DFT results

Ba5SrMg4 (P4/mmm) was studied in DFT (r2SCAN), where its per-atom electron population of the occupied Ba(5p) states equals 6.0 and its band center ε_5p − EF of occupied Ba states equals -14.33 eV.

Within DFT (r2SCAN), LiAcPt2In (I-4m2) is found to have a CIE L* of 74, a CIELAB a* of 9, a b* of 10 and a CIE 1976 a,b chroma of 14.

Within DFT (r2SCAN), MgPdZn2 (Pmmn) is found to have an Im ε_inter at ħω = 0.5 eV of 40, an Im ε_inter at ħω = 0.75 eV of 53, an Im ε_inter at ħω = 1 eV of 26, an Im ε_inter at ħω = 1.25 eV of 25, an Im ε_inter at ħω = 1.5 eV of 25 and an Im ε_inter at ħω = 2 eV of 9.9.

La2AgAlSe5 (Cmc21) was studied in r²SCAN+rVV10, where its electron density-of-states effective mass equals 2.1 m_e, its effective density of states in the conduction band at 300 K equals 7.7e+19 cm^-3, its energy separation between the two lowest conduction bands equals 0.05 eV, its mh equals 1.6 m_e, its mdh* equals 3.9 m_e and its effective valence band density of states (300 K) equals 1.9e+20 cm^-3.

CsAgIrF6 (C2) was studied in DFT (r2SCAN), where its E_VBM − E_VBM(opposite spin) equals 0.22 eV and its opposite-spin CBM relative to the overall CBM equals 2.58 eV.

Y2AlSi2 (Immm) was studied in DFT (r2SCAN), where its modulus of rigidity equals 63.4 GPa, its Young's modulus (Y) equals 155 GPa, its Poisson's ratio equals 0.22, its volumetric mass density equals 4.26 g cm⁻³, its bulk modulus (K) equals 91.3 GPa and its universal anisotropy equals 0.27.

C4H8CdO6 (P21/c) was studied in r²SCAN+rVV10, where its formation energy equals -0.88 eV/atom.

PbBi2Se2S2 (R-3m) was studied in r²SCAN+rVV10 shifted to the HSE06 gap, where its refractive index extrapolated to infinite wavelength equals 3.79, its electronic dielectric constant equals 14.4, its real refractive index (589 nm) equals 4.85, its optical birefringence (λ → ∞) equals 0.145, its refractive-index anisotropy at 589 nm equals 0.807 and its direct absorption onset at α = 1 μm⁻¹ equals 1.40 eV.